First-principles data

1. bare alpha-Al2O3 (0001), N atom (in C9H24HfN3; bonded to 2 C and Hf) of the adsorbed product of the step Hf(NEtMe)4 → Hf(NEtMe)3* + NEtMe*, coverage = 0.73/nm2: HSE06 ΔSCF on r²SCAN+rVV10 geometries (remark: not checked against measurements; the product may have lower forms) binding-energy offset of the N 1s photoemission line from that of N bonded to one Hf and 2 C in Hf(NMeEt)4 gas -0.18 eV
2. CH3-functionalized a-SiO2 with 4.1 Si-CH3 sites per nm², N atom (in a molecule with no bond to the surface; bonded to 2 C) of intact adsorbed 1,2,4-triazole, coverage = 0.69/nm2: PBEsol ΔSCF on r²SCAN+rVV10 geometries (remark: not checked against measurements; one small patch, and a learned potential made the glass) core-level N 1s binding-energy shift (relative to N bonded to 2 C in gaseous triazole) -1.66 eV
3. silicon, gallium–nitrogen defect pair (Ga_Si–N_Si), charge 0, atom: N with 3 Si at 1.87 to 1.88 Å, part of the defect: HSE06 ΔSCF on r²SCAN geometries (remark: such values missed their lab check; one k-point can split like atoms by about 0.3 eV) N 1s BE shift referenced to the nitrogen-on-silicon defect with charge -1 0.95 eV
4. am-InGaZnO4 with a surface OH concentration of 6.9 per nm², N atom (in C11H24N3Zr; bonded to 2 C and Zr, and to Ga of the surface) of reacted ZrCp(NMe2)3 (turned into C11H24N3Zr (with H from the slab, on Ga and O)), coverage = 0.86/nm2: HSE06 ΔSCF on r²SCAN+rVV10 geometries (remark: not checked against measurements; one small patch, and a learned potential made the glass; the surface is metastable, as it has a lower form; other products may be lower) N 1s core-level shift relative to N bonded to 2 C and Zr in gas-phase ZrCp(NMe2)3 0.88 eV
5. Si3N4-on-silicon system with (001) substrate orientation, N atom (bonded to 3 Si at 1.69 to 1.85 Å; 3.3 Å from the defect's centre; 2.0 Å into the amorphous Si3N4 from the interface) at interstitial H (charge -1; 1.1 Å into the amorphous Si3N4 from the interface) in a stack: r²SCAN ΔSCF on HSE06 geometries (remark: atoms' shifts narrowly missed their lab check; one small model of the interface) ΔE_B(N 1s) referenced to the average line position inside the a-Si3N4 layer without the defect -1.48 eV
6. clean NiSi(010) surface (indexed in Pnma with b as the shortest axis), N atom (bonded to 2 C and Si, and to Si of the surface) of intact adsorbed SiH3(NiPr2), coverage = 0.89/nm2: RPBE ΔSCF on r²SCAN+rVV10 geometries (remark: not checked against measurements; the thin slab distorts; the surface is metastable, as it has a lower form) N 1s core-electron binding energy shift (ΔCEBE) relative to N attached to 2 C and Si in an isolated SiH3(NiPr2) molecule, once the adsorbate-free surface's work function is added 0.27 eV
7. Mo(110) (clean surface), N atom (in C2H6N; bonded to 2 C, and to 2 Mo of the surface) of the adsorbed product of the step Hf(NMe2)4 → Hf(NMe2)3* + NMe2*, coverage = 0.89/nm2: RPBE ΔSCF on r²SCAN+rVV10 geometries (remark: not checked against measurements; the product may have lower forms) N 1s core-level shift relative to N bonded to 2 C and Hf in gas-phase Hf(NMe2)4 (adsorbate-free surface's work function added) 0.06 eV
8. Si3N4/Al0.25Ga0.75N (polar faces), N atom (bonded to 2 Si at 1.72 Å and 1 Ga at 1.89 Å; 4.9 Å from the defect's centre; 1.1 Å into the amorphous Si3N4 from the interface at the metal face (0001) of Al0.25Ga0.75N) at interstitial H (charge -1; 4.9 Å into the amorphous Si3N4 from the interface at the metal face (0001) of Al0.25Ga0.75N) in a stack: PBEsol ΔSCF on HSE06 geometries (remark: atoms' shifts narrowly missed their lab check; one small model of the interface) ΔBE (N 1s, same atom, with defect minus without) -0.22 eV, N 1s binding-energy shift excluding final-state screening, vs. the same atom with no defect -0.23 eV, final-state term of ΔE_B(N 1s) relative to the same atom in the defect-free model 0.01 eV
9. beta-silicon nitride, boron–hydrogen defect pair (B_Si–H_i), charge 0, atom: N with 1 H at 1.01 Å and 2 Si at 1.71 Å, 1.0 Å from the defect: PBEsol ΔSCF on r²SCAN geometries (remark: such values missed their lab check) nitrogen 1s core-electron binding energy minus its value at the same site in the defect-free lattice -0.06 eV, N 1s core-level shift with respect to the site-averaged pristine bulk value -0.35 eV
10. coherent epitaxial film of Al0.25Ga0.75N on the (0001) surface of GaN, N atom (bonded to 1 H at 1.00 Å and 3 Ga at 1.95 to 1.96 Å; bonded to the added H; 1.2 Å into the GaN from the interface at the N face (000-1) of GaN) at interstitial H (charge +1; 0.2 Å into the GaN from the interface at the N face (000-1) of GaN) in a stack: HSE06 ΔSCF (remark: atoms' shifts narrowly missed their lab check; one small model of the interface; the alloy is an ordered stand-in) ΔE_B(N 1s) with respect to the mean E_B inside the GaN without the defect 1.22 eV
11. Ru(0001) (clean surface), N atom (bonded to N, and to 3 Ru of the surface) of intact adsorbed N2O, coverage = 0.99/nm2: r²SCAN ΔSCF on r²SCAN+rVV10 geometries (remark: not checked against measurements; at best metastable, as a reacted form is lower) ΔBE(N 1s) relative to N-bonded N in N2O gas, after adding the adsorbate-free surface work function Φ -5.33 eV, ΔBE_initial(N 1s) vs N bonded to N in gas-phase N2O (adsorbate-free surface WF added) 0.13 eV, final-state relaxation contribution to the N 1s chemical shift referenced to N bonded to N in the free N2O molecule with the pre-adsorption surface work function added -5.46 eV
12. clean TiN(100), N atom (in C6H18HfN3; bonded to 2 C and Hf, and to Ti of the surface; one of 2 alike) of the adsorbed product of the step Hf(NMe2)4 → Hf(NMe2)3* + NMe2*, coverage = 0.86/nm2: r²SCAN ΔSCF on r²SCAN+rVV10 geometries (remark: not checked against measurements; the program warned about the relaxation's electronic state; the product may have lower forms; the hole is probably overscreened in this small cell) N 1s core-level shift relative to N bonded to 2 C and Hf in gas-phase Hf(NMe2)4 (adsorbate-free surface's work function added) -0.90 eV, final-state (screening) part of the N 1s shift (relative to N bonded to 2 C and Hf in gaseous Hf(NMe2)4, after adding the adsorbate-free surface's work function) -1.94 eV
13. aluminum nitride, vanadium atom occupying an aluminum lattice site, charge +2, atom: N with 1 V at 1.83 Å and 3 Al at 1.98 Å, 1.8 Å from the defect: PBEsol ΔSCF on r²SCAN geometries (remark: such values missed their lab check) ΔBE(N 1s) vs. defect-free bulk 1.79 eV
14. Si4O5N2-on-silicon system with (001) substrate orientation, N atom (bonded to 1 B at 1.53 Å and 2 Si at 1.70 to 1.72 Å; bonded to the added B; 2.1 Å into the amorphous Si4O5N2 from the interface) at a Si dangling bond (backed by two N and one O) with B in place of the Si (charge 0; 1.6 Å into the amorphous Si4O5N2 from the interface) in a stack: r²SCAN ΔSCF on HSE06 geometries (remark: atoms' shifts narrowly missed their lab check; one small model of the interface) ΔBE (N 1s, same atom, with defect minus without) -0.05 eV
15. clean RuAl(110), N atom (bonded to 2 C and Zr; N-C 1.45 Å, N-Zr 2.12 Å) of intact adsorbed Zr(NMe2)4, coverage = 1.00/nm2: RPBE ΔSCF on r²SCAN+rVV10 geometries (remark: not checked against measurements; the hole is probably overscreened in this small cell; a charge-transfer final state, so the main line may lie higher) N 1s core-level shift (CLS) referenced to N bonded to 2 C and Zr in a free Zr(NMe2)4 molecule, with the adsorbate-free substrate's work function added -0.49 eV
16. pristine monoclinic ZrO2(-111), N atom (in C3H10NSi; bonded to H and Si, and to 2 Zr of the surface) of reacted SiMe3(NHSiMe3) (split into C3H9Si (on O) and C3H10NSi (on Zr)), coverage = 0.75/nm2: HSE06 ΔSCF on r²SCAN+rVV10 geometries (remark: not checked against measurements; other products may be lower) core-level N 1s binding-energy shift (relative to N bonded to H and 2 Si in gaseous SiMe3(NHSiMe3)) -1.16 eV